chd* → cyclo[CH₂CHCHCHCHCH]* + H* on Mo(110) at a CO precoverage of 10.7 nm⁻², 1.12 nm² cell, chd: 1,3-cyclohexadiene; optB88-vdW//rev-vdW-DF2 (remark: the same calculation in rev-vdW-DF2 missed its lab check on clean surfaces' barriers; it binds differently on the clean surface); energy of the transition state less that on the clean surface, both relative to the gas 2.61 eV
ordered Hf₀.₅Zr₀.₅O₂ in P2₁, no. 4, platinum substituting for zirconium, an ordered alloy; DFT-r2SCAN (remark: this charge state isn't settled); distance from the Pt atom to its nearest neighbour, O (charge +4) 1.93 Å; displacement of the Pt atom from the lattice site (charge +4) 0.35 Å
pristine Cu(111) slab, band of the umbrella of CH3 bonded to N (mixed with the antisymmetric deformation of CH3 bonded to Si; 2 modes per cell) at the reacting site after the step SiMe3(NMe2) → SiMe3* + NMe2*, 0.9 nm² cell; rev-vdW-DF2 (remark: not checked against measurements; the product may have lower forms); infrared intensity (per cell, field normal to the surface) 0.9 km/mol
antipolar orthorhombic (Pbca) HfO2 with Sr on 3.12% of the cation sites and W on 3.12% of the cation sites, stress-free, one quasi-random Hf30SrWO64 cell; DFT-PBEsol (remark: not checked against measurements); energy relative to the polar Pca21 phase -18.1 meV per formula unit
zircon (ZrSiO₄), phosphorus substituting for silicon neighboring yttrium substituting for zirconium, charge 0, C2v symmetry; HSE06 at r2SCAN's lattice; mean distance from P to 4 O neighbours (for the defect's P) 1.536 Å
*CoCl → *Co + *Cl on the mixed Co/Si-terminated CoSi₂(110) surface; rev-vdW-DF2; Co-Cl distance in the transition state (breaking bond) 2.80 Å; magnitude of the transition state's imaginary frequency (rigid slab) 62 cm-1; net Bader charge on the adsorbate in the transition state -0.77 e; zero-point correction to the forward barrier 0.00 eV
a free-standing (111) film of 6 cation layers cut from monoclinic (P21/c) ZrO2, bare, doped with 1 Al for Zr and 1 interstitial H per 49 Å² cell, dopants in the outermost cation layer; r2SCAN+rVV10 (remark: not checked against measurements; includes a lasting rearrangement of the host; the k-mesh can miss a band edge); ionisation energy (face near the dopants) 6.71 eV; ionisation energy (far face) 7.11 eV; electron affinity (face near the dopants) 2.49 eV; electron affinity (far face) 2.90 eV; calculated band gap (counting any surface states) 4.22 eV
β-gallium oxide, beryllium substituting for gallium neighboring calcium substituting for gallium, charge -1, at a 4-fold site of Ga and a 6-fold site of Ga, C1 symmetry; DFT-r2SCAN; mean distance from Be to 4 O neighbours (for the defect's Be) 1.660 Å; net spin moment 1 μB
an adatom of N on free-standing monolayer 1T-PtS2; rev-vdW-DF2 (remark: the same atoms are lower as another defect; such values missed their lab check); transition level above valence band (+1/0) -0.09 eV; transition level below conduction band (+1/0) 1.85 eV; transition level relative to the vacuum level (+1/0) -6.65 eV; transition level above valence band (0/-1) 0.98 eV; transition level below conduction band (0/-1) 0.78 eV; transition level relative to the vacuum level (0/-1) -5.58 eV
bare GaAs(110) surface, reaction GaCl(g) → GaCl* (adsorption of a growth species), 1.35 nm² cell; rev-vdW-DF2//r2SCAN+rVV10 (remark: not checked against measurements); adsorption energy (negative if bound) -0.84 eV
cubic ordered In₀.₂₅Al₀.₇₅As in P4̄3m, no. 215, niobium substituting for aluminum, an ordered alloy; DFT-r2SCAN; distance from the Nb atom to its nearest neighbour, As (charge +2) 2.50 Å; displacement of the Nb atom from the lattice site (charge +2) 0.02 Å; distance from the Nb atom to its nearest neighbour, As (charge +1) 2.54 Å; displacement of the Nb atom from the lattice site (charge +1) 0.01 Å; distance from the Nb atom to its nearest neighbour, As (charge 0) 2.57 Å; displacement of the Nb atom from the lattice site (charge 0) 0.01 Å
sphalerite-type GaN with Mg and Ta occupying 8.33% and 4.17% of the cation sublattice, respectively, stress-free, one quasi-random Ga42Mg4Ta2N48 cell; r2SCAN+rVV10; effective coordination number of Ga 3.9; mean bond length of Ga 1.946 Å; effective coordination number of Ta 4.0; mean bond length of Ta 1.944 Å; effective coordination number of Mg 4.0; mean bond length of Mg 2.039 Å
an O vacancy with added 2 H near the interface of Si4O5N2 on Si(001), 0.6 Å into the Si from interface 2; HISS (remark: one site in one model; a nearby site is lower; a lower state of another sort isn't counted; not checked against measurements); binding energy (positive if bound) relative to 2 free H atoms (charge 0 before and after) 4.57 eV; binding energy (positive if bound) relative to 2 free H atoms (Fermi level at the VBM of Si) 4.57 eV; binding energy (positive if bound) relative to 2 free H atoms (Fermi level at mid-gap of Si) 4.57 eV; binding energy (positive if bound) relative to 2 free H atoms (Fermi level at the CBM of Si) 4.57 eV
amorphous MgSiO3, one H2O molecule, at one cell's lowest site, centred 2.52 Å from the nearest atom of the undisturbed glass, closest contact H to O 1.73 Å; rev-vdW-DF2 on r2SCAN+rVV10 geometries (remark: not checked against measurements; a learned potential made the glass; for the intact gas, which may also react with the glass); solution energy (from the free gas, negative if bound) -1.32 eV
clean (1̄11) surface of monoclinic ZrO₂, ordered monolayer of the carboxylic acid C13H10O2 (R-COOH → RCOO* + H*, R = biphenyl-4-yl, H* on a surface anion), 4.51 molecules per nm², 2 per cell; rev-vdW-DF2 (remark: this kind of calculation missed its lab check; such changes were mostly too negative); change in work function on coating (the step in the vacuum level, with no band bending) -1.98 eV
Fe in Im-3m, Cl trapped at a vacancy, ferromagnetic, Cl next to 14 Fe, including the vacancy's formation, Cl taken from HCl with release of H2; RPBE (remark: not checked against measurements); solution energy (without zero-point energy) 3.56 eV; solution energy (with zero-point energy) 3.52 eV
Ti2AlC in P63/mmc, Ar migration by the interstitial mechanism, on the way Ar takes a site of Al and pushes that atom out; r2SCAN+rVV10 on rescaled r2SCAN geometries (remark: not checked against measurements; one hop wasn't confirmed by a DFT saddle, so a barrier may be higher; a lower path may have been missed); migration barrier for diffusion in three dimensions (without zero-point energy) 6.08 eV; migration barrier for diffusion in three dimensions (with zero-point energy from r2SCAN) 6.08 eV
InGaZnO₄ (amorphous, quench rate = 3 K/ps), In atom (with a share of the trapped electrons; neighbours O at 2.05, 2.20 and 2.29 Å; H at 1.79 Å; nearest metal In at 2.85 Å; 1.79 Å from the defect) at an O vacancy with one H 2.9 Å away (charge -1; as H on metal; the missing O was bonded to 3 In; the metals nearest to the vacant site are In at 1.9 Å, In at 1.9 Å, In at 2.0 Å, Zn at 2.9 Å and Ga at 3.5 Å); HSE06 ΔSCF on r2SCAN geometries (remark: not checked against measurements; a learned potential made the glass; metals trap two of the electrons, and in HSE06 such forms are almost never as stable as charge +1; includes a lasting rearrangement of the glass; without the cell's charged background, about 0.2 eV higher per unit of positive charge); core-level In 3d binding-energy shift (relative to its element's mean in the defect-free film) -0.25 eV
Si vacancy close to the interface of a Si₀.₅Ge₀.₅ epilayer pseudomorphically strained to Si(001), 4.8 Å into the Si from interface 1, at a site bonded to 4 Si, Fermi level at the VBM of Si0.5Ge0.5, against Si; DFT-r2SCAN (remark: one site in one model; not checked against measurements); formation energy (charge +1) 4.38 eV; formation energy (charge 0) 4.02 eV; formation energy (charge -1) 4.06 eV; formation energy (charge -2) 4.20 eV
COH* → OH* + C* on Al-terminated Ni₂Al₃(101̄1); r2SCAN+rVV10//rev-vdW-DF2 (remark: not checked against measurements); reaction energy (each species adsorbed separately) -2.54 eV
Ta on the Si site at the coincidence interface between tetragonal MoSi₂(110) and Ti-terminated TiN(111), one solute atom per 0.71 nm², matched at 4:9 surface cells, rotated by 0.1°, TiN strained by 0.9% and 0.6%; DFT-r2SCAN (remark: this method missed its lab check; an idealized interface, with no sites tried inside the TiN; the conductor would break within itself first); Rice-Wang change in the work of separation per solute atom (negative if embrittling) (solute on the MoSi2 fracture surface) -0.98 eV; change in the work of separation per area (solute on the MoSi2 fracture surface) -0.22 J/m²
the reaction HCl* → Cl* + H* on Al/Ru-terminated RuAl(110); harmonic transition-state theory on RPBE//rev-vdW-DF2 (remark: the saddle is mainly another motion than the bond's breaking); log10 of the forward rate constant in s⁻¹ (200 °C) 12.9; log10 of the forward rate constant in s⁻¹ (300 °C) 12.9; log10 of the forward rate constant in s⁻¹ (400 °C) 12.9; log10 of the backward rate constant in s⁻¹ (300 °C, per site at unit coverages) 1.0; log10 of the reaction probability per collision from the gas (300 °C) -1.8
silicon-I, substitutional bismuth atom neighboring interstitial silicon, charge 0, spin 1/2, about Cs symmetry, nucleus: Bi with 5 Si at 2.53 to 3.06 Å, part of the defect and with the most spin; PBEsol on HSE06 geometries (remark: the isotropic part lacks core polarization); isotropic ²⁰⁹Bi hyperfine coupling a -396 MHz; axial ²⁰⁹Bi hyperfine coupling b (A∥ = a + 2b) 347 MHz
rearranged form of bare C54-TiSi2(001), after adsorbing 3.8 N per nm², reaction NH3(g) → N(surface) + 3/2 H2(g), 1.57 nm² cell; RPBE//r2SCAN+rVV10 (remark: not checked against measurements; a rebuilt layer, which a real surface needn't reach); mean reaction energy (from zero up to this coverage) -0.25 eV
SiO₂(101) (α-cristobalite, 4.9 single silanols/nm²), band of the Si-O stretch of OH bonded to Ru and Si (one mode per cell) at the reacting site after the step O-Ru(C5H5)(CO)2* + H2O → O-Ru(OH)(CO)2* + CpH (earlier: RuCpEt(CO)2 binds at O-H and loses Et as C2H6), 1.6 nm² cell; rev-vdW-DF2 (remark: the product may have lower forms); mean length of the stretching bonds 1.690 Å
C dangling-bond centre (C adatom over second-layer C, three Si neighbours) near the SiO₂ interface of polar-face 4H-SiC, 0.5 Å into the amorphous SiO2 from interface 1, the Si face, (0001), of 4H-SiC against SiO2, total charge 0, reaction: C• + HF → C-F + H; DFT-r2SCAN (remark: one path at one site in one model; the released atom ends up bonded, not free; an end point may not be fully relaxed; the path dips below its start; not checked against measurements); reaction energy (final less initial state) -0.38 eV
amorphous In-Ga oxide (In:Ga = 1:5), O atom (of those within 4 Å) whose 1s level changes most at an O vacancy (charge +2); r2SCAN with half a core hole (remark: such values missed their lab check; a learned potential made the glass; some sites aren't minima in HSE06; most sites include a lasting rearrangement of the glass); onset of the O K-edge absorption (where the cross-section reaches 0.25 Mb, with 1 eV broadening, calibrated to ZnO's measured peak, mean over 38 sites) 532.46 eV; onset of the O K-edge absorption (where the cross-section reaches 0.25 Mb, with 1 eV broadening, calibrated to ZnO's measured peak, lowest of 38 sites) 530.08 eV; onset of the O K-edge absorption (where the cross-section reaches 0.25 Mb, with 1 eV broadening, calibrated to ZnO's measured peak, highest of 38 sites) 533.64 eV; scatter (1σ) of the onset of the O K-edge absorption (over 38 sites) 0.60 eV; onset of the O K-edge absorption (where the cross-section reaches 0.25 Mb, with 1 eV broadening, calibrated to ZnO's measured peak, mean over the 4 sites where it's bonded to 2 Ga) 531.77 eV; onset of the O K-edge absorption (where the cross-section reaches 0.25 Mb, with 1 eV broadening, calibrated to ZnO's measured peak, mean over the 20 sites where it's bonded to 3 Ga) 532.79 eV
HF₂⁻ attack on a SiH₂(OH)-SnH₃ cluster representing SiGeSn with Si–Sn bond rupture in aqueous medium, 3 further explicit waters, etchant at 1 mol/L, associative path; r2SCAN-D4/SMD//B3LYP-D4 (remark: this method missed its lab check); Gibbs energy of the reactant complex relative to the separated reactants (25 °C) 14.7 kJ/mol; Gibbs energy of the first intermediate relative to the separated reactants (adduct, 25 °C) 27.3 kJ/mol; Gibbs energy of the second intermediate relative to the separated reactants (with the bond broken and a new group on the center, 25 °C) -20.3 kJ/mol; Gibbs energy of the third transition state relative to the separated reactants (Si-F forms and H transfer, 25 °C) -4.5 kJ/mol; Gibbs energy of the third intermediate relative to the separated reactants (with the bond broken and a new group on the center, 25 °C) -16.7 kJ/mol; Gibbs energy of the fourth intermediate relative to the separated reactants (with the bond broken and a new group on the center, 25 °C) -23.7 kJ/mol
amorphous In-Ga-Zn oxide (In:Ga:Zn = 1:4:1), Ga atom (bonded to 4 O; 3.32 Å from the defect) at an O vacancy (charge 0; the missing O was bonded to 1 In, 1 Ga and 1 Zn; nearest metals Ga at 1.5 Å, In at 1.6 Å, Zn at 2.2 Å, Ga at 3.3 Å and Ga at 3.6 Å); DFT-r2SCAN (remark: such values missed their lab check; a learned potential made the glass); quadrupole coupling C_Q of ⁷¹Ga 19.3 MHz; field-gradient asymmetry η 0.05
bare AlN(10-10), ordered monolayer of the carboxylic acid C7H6O2 (R-COOH → RCOO* + H*, R = phenyl, H* on a surface anion), 4.32 molecules per nm², 2 per cell; rev-vdW-DF2; mean number of bonds to the surface 1.5 per molecule; mean bond length from the molecule's O to the surface's Al 1.84 Å
amorphous-phase TiSi₂O₆, one Xe atom, at one cell's bottleneck, in a ring of 4 Ti, 4 Si and 8 O atoms, centred 1.49 Å from the nearest atom of the undisturbed glass, closest contact Xe to O 2.76 Å; r2SCAN+rVV10 (remark: not checked against measurements; a learned potential made the glass; bonds of the glass change; counted from a lower form of the glass); barrier to diffusion (highest point of the easiest path through the glass, relative to the lowest site) 2.42 eV
4H-SiC(0001) slab with one OH adsorbed on every first-layer Si atom, band of the O-H stretch of hydrogen-bonded OH bonded to Hf and Si (the higher in wavenumber of 2 such; one mode per cell) at the reacting site after the step O-H* + Hf(NMe2)4 → O-Hf(NMe2)3* + HNMe2, 1.0 nm² cell; rev-vdW-DF2 (remark: an idealized termination; the product may have lower forms); mean length of the stretching bonds 0.989 Å